crystal, space group, system, method, remark, result
Ru3Rh3Al2, Pmmm, -, DFT-LDA, -, calculated energy gap 0.00 eV
KLiMg₃O₄, No. 8, -, r2SCAN meta-GGA, -, formation energy -2.52 eV per atom
GeBiSbTe₄, -, atomically thin sheet, HSE06 hybrid DFT, -, calculated min. direct gap 0.815 eV
NiBiNO, No. 129, 6 GPa, r²SCAN+rVV10, -, calculated energy gap 0.00 eV
Ti₃Rh₂NiGa₂Al, No. 38, -, r2SCAN meta-GGA, -, DOS within ~0.2 eV of EF 0.282 states/eV per atom
Ta₂Ni₂AlIn, No. 115, -, DFT-LDA, -, formation energy -0.23 eV per atom
BeHgCuSe3, Imm2, -, PET-OMat-S (machine-learned potential), -, B0 59 GPa
RuCo6Ag3, P3m1, -, MACE-MPA-0 (machine-learned potential), -, B0 152 GPa
TiCuPtAl, No. 216, -, SevenNet-0 (machine-learned potential), doubtful: it relaxed to a cell whose proportions differ from the given one's by over 8%, C44 36.92 GPa; polycrystalline Poisson's ratio ν (Hill average) 0.444
VPtGa, Cmcm, -4.5% uniaxial strain along [010], DFT (PBEsol), -, volume per atom 14.0 A^3/atom
TiVN₂, No. 166, +1.2% uniaxial deformation along [112̄0], GFN1-xTB (tight binding), -, strain-induced change in total energy 1.042 meV/atom; uniaxial tensile stress (negative in compression) 2.804 GPa
HgSb₂SeSCl₂, No. 8, -1% equibiaxial strain in (100), evGW0@r²SCAN, -, calculated min. direct gap 2.412 eV